First-principles data

rhombohedral Hf5Zr2N7 [R-3m], Pb_Hf center (site 2 of 3), 20% Pb
functional: r2SCAN meta-GGA
density of states N(E) averaged over approximately E_F ± 0.4 eV: 0.194 states/eV per atom

rhombohedral TiHf3C3N [R3m], neutral V_C center (site 2 of 3), 32-atom cell
functional: DFT-LDA
density of states N(E) averaged over approximately E_F ± 0.4 eV: 0.229 states/eV per atom

orthorhombic TiNbSi4 [F222]
functional: r2SCAN meta-GGA
density of states N(E) averaged over approximately E_F ± 0.4 eV: 0.259 states/eV per atom

hexagonal W3Ti2SiC6 [P-62m]
functional: rSCAN
density of states N(E) averaged over approximately E_F ± 0.4 eV: 0.363 states/eV per atom